A two-dimensional (2D) nanosheet of AlInCdS4 in R3m, #160 (2 layers) was studied in PBE+D3(BJ), where its computed smallest direct gap equals 0.843 eV.
InSb3Se3Te3 in Cm, #8 was studied in PBE+D3(BJ) (remark: doubtful: the gap is so narrow that the bands may be crossed or inverted), where its computed smallest direct gap equals 0.420 eV.
Within r2SCAN, a pyrite PdSe2(110) slab (4.5 Å film) (remark: doubtful: the gap is so narrow that the bands may be crossed or inverted) is found to have a computed smallest direct gap of 0.121 eV.
A sheet of Al2TeSe in R3m (2 layers) was studied in LDA+SOC, where its computed smallest direct gap equals 1.314 eV.